First-principles data

Formula & System & Theory & Remark & Result \\
\hline
O interstitial at the SiO₂/Si₀.₇₅Ge₀.₂₅(001) interface (Si₀.₇₅Ge₀.₂₅ strained to Si) & 1.9 Å into the amorphous SiO2 from interface 1, bonded to 1 Ge + 2 Si at charge +1, bonded to 2 Si at charge -2, Fermi level at the VBM of Si0.75Ge0.25, against O2 molecules & HISS & one site in one model; not checked against measurements & formation energy of the 0 charge state -4.72 eV; formation energy of the -1 charge state -2.16 eV \\
Ni(cyclo[C(CHCH₃)CHCHCHCH]) at the Al-terminated NiAl(100) surface & - & rev-vdW-DF2 & this method missed its lab check & ΔE_f (vs. Ni(s), CH₄(g), H₂(g)) 4.77 eV \\